Computed values

HSE06 run on SSn₆Te₅ [P3̄m1], (101̄0) plane strained biaxially by -4.5%, remaining dimensions unchanged finished: strain energy per atom = 46.67 meV per atom, average in-plane stress (σxx + σyy)/2 (tensile > 0) = -6.152 GPa